First-principles data

cubic Pa₃P₄ (I-43d, cubic)
functional: DFT (r2SCAN)
interband imaginary permittivity ε″ at 0.5 eV: 44
interband imaginary permittivity ε″ at 0.75 eV: 18
interband imaginary permittivity ε″ at 1 eV: 9.6
interband imaginary permittivity ε″ at 1.25 eV: 15
interband imaginary permittivity ε″ at 1.5 eV: 12
interband imaginary permittivity ε″ at 2 eV: 15

tetragonal γ-LiAlO₂
functional: DFT (r2SCAN)
⟨q_Bader⟩(Li): 0.90 e
⟨q_Bader⟩(Al): 2.56 e
⟨q_Bader⟩(O): -1.73 e

RhIrGe2 (Pmn21)
functional: DFT (r2SCAN)
interband imaginary permittivity ε″ at 3 eV: 13
interband imaginary permittivity ε″ at 5 eV: 12

monoclinic CuFe₂(P₂O₇)₂ (P2₁/c, monoclinic)
functional: r²SCAN+U
opposite-spin valence band edge below the VBM: 0.36 eV
opposite-spin conduction band edge above the CBM: 0.49 eV

ScNi3 (R-3m)
functional: DFT (r2SCAN)
first-neighbor distance r(Ni–Ni): 2.36 Å
first-neighbor distance r(Sc–Ni): 2.72 Å

tetragonal La₂Cu₃Zn₄Al (P-4m2, tetragonal)
functional: DFT (r2SCAN)
electronic DOS at the Fermi energy: 0.71 per eV per atom

Sr2IrP (P21/m)
functional: r²SCAN+rVV10
mean imaginary part of the interband dielectric function from 800 to 2500 nm: 14

hexagonal FeIr₅ (P-62m, hexagonal)
functional: DFT (r2SCAN)
remark: metallic, and in good metals electrons carry most of the heat
B/G ratio: 2.24
longitudinal wave velocity: 5.08 km s⁻¹
shear wave velocity: 2.69 km s⁻¹
average speed of sound: 3.00 km s⁻¹
T_D: 371 K
lower limit of lattice thermal conductivity: 1.0 W m-1 K-1

triclinic Sc₁₂Ir₃Br₁₆ (P-1, triclinic)
functional: r²SCAN+rVV10
stiffness matrix element C11: 87.5 GPa
stiffness matrix element C12: 8.5 GPa
stiffness matrix element C13: 10.7 GPa
stiffness matrix element C22: 21.9 GPa
stiffness matrix element C23: 6.5 GPa
stiffness matrix element C33: 23.6 GPa

trigonal K₃Zn₂SnF₉ (P-3m1, trigonal)
functional: DFT (r2SCAN)
n(Sn 5p) per atom summed over filled states: 0.7
occupied Sn 5p band centre relative to the VBM: -5.20 eV
n(F 2p) per atom summed over filled states: 5.7
occupied F 2p band centre relative to the VBM: -4.35 eV

orthorhombic Pd₈CuSb₂ (Immm, orthorhombic)
functional: DFT (r2SCAN)
unscreened free-carrier plasma energy ħω_p: 4.55 eV
smallest principal Drude plasma energy ħω_p: 4.08 eV
plasmonic quality factor −ε_1/ε_2 at 633 nm: 0.36
α_s (opaque sample): 36 %
T_lum (film thickness 10 nm): 26 %
energy width ΔE of the hyperbolic window: 0.00 eV

monoclinic BiGaAl₂Se₆ (C2/c, monoclinic)
functional: r²SCAN + SOC
spin splitting ΔE_VB: 0.00 meV
valence-band spin-splitting strength α_v: 0.00 eV Å
SOC-induced conduction-band spin splitting: 0.00 meV
conduction-band spin-splitting coefficient α: 0.00 eV Å

triclinic VWO₄ (P-1, triclinic)
functional: r²SCAN+U
stiffness matrix element C45: -4.3 GPa
stiffness matrix element C46: 5.5 GPa
stiffness matrix element C56: 9.8 GPa

monoclinic La₅AsS₅ (C2/m, monoclinic)
functional: r²SCAN+rVV10
arsenic electric field gradient (V_zz): -0.82 ×10²¹ V/m²
EFG asymmetry parameter η at the As site: 0.88
modulus of the arsenic nuclear quadrupole coupling e²Qq/h: 6.14 MHz
highest-frequency As NQR line: 3.44 MHz

orthorhombic TiCo₆Al₅ (Cmmm, orthorhombic)
functional: DFT (r2SCAN)
atomic volume: 11.7 Å³/atom

tetragonal Sc₂RuBi (P4/mmm, tetragonal)
functional: DFT (r2SCAN)
modulus of the ruthenium nuclear quadrupole coupling e²Qq/h: 94.2 MHz
highest-frequency Ru NQR line: 28.3 MHz
bismuth electric field gradient (V_zz): -30.4 ×10²¹ V/m²
EFG asymmetry parameter η at the Bi site: 0.00
modulus of the bismuth nuclear quadrupole coupling e²Qq/h: 310 MHz
highest-frequency Bi NQR line: 51.7 MHz